{"compound": "Si", "space_group": "Fd-3m", "system": "ordered alloy with Ga on 1 of 16 Si sites, neutral Si15Ga cell of symmetry F-43m, in shear on (111) along [11-2], other stresses relaxed", "method": "DFT-r2SCAN", "volumetric strain at a shear strain of 1.4% [%]": 0.0, "volumetric strain at a shear strain of 3.5% [%]": 0.0, "volumetric strain at a shear strain of 7% [%]": -0.1, "volumetric strain at a shear strain of 10.5% [%]": -0.3, "volumetric strain at a shear strain of 14% [%]": -0.5, "volumetric strain at a shear strain of 17.5% [%]": -0.9}